First-principles data

LAK on r2SCAN geometries predicts that an In atom (with a share of the trapped electrons; neighbours O at 2.17, 2.20 and 2.31 Å; nearest metal In at 3.01 Å; 1.66 Å from the defect) at an O vacancy (charge 0; the missing O was bonded to 3 In; nearest metals In at 1.7 Å, In at 2.1 Å, In at 2.4 Å, Ga at 2.9 Å and Ga at 3.5 Å) in amorphous InGaZnO4 (cooled at 3 K/ps) (remark: such values missed their lab check, which had only other elements; a learned potential made the glass) has a ¹¹⁵In quadrupole coupling C_Q (eQV_zz/h) of -421 MHz and a η (EFG) of 0.36.